Simulation summary

chalcopyrite zinc germanium arsenide (space group I4̄2d), ε_[001] = +0.5%, uniaxial by PET-OMat-S (machine-learned potential) -> ΔE vs. the undeformed cell 0.127 meV per atom, uniaxial stress σ (positive in tension) 0.345 GPa
Cs₃BrI₂ (space group C2/m), +3% equibiaxial strain in (010) by DFT (PBEsol) -> a 19.36 Å, b 6.125 Å, cell parameter along the c axis 11.18 Å, mass density 4.492 g/cm3, mean nearest-neighbor separation 3.794 Å, distance from bromine to the closest atom in its first coordination shell 3.749 Å